an adlayer of CH3O on Al-terminated NiAl(100), 1.0 nm² cell / RPBE//rev-vdW-DF2 (remark: not checked against measurements) / average formation energy per adsorbate at a coverage of 10.0 nm⁻², relative to gas-phase CH4, H2O and H2: 0.54 eV / average formation energy per adsorbate at a coverage of 11.0 nm⁻², relative to gas-phase CH4, H2O and H2: 0.79 eV / average formation energy per adsorbate at a coverage of 12.1 nm⁻², relative to gas-phase CH4, H2O and H2: 1.02 eV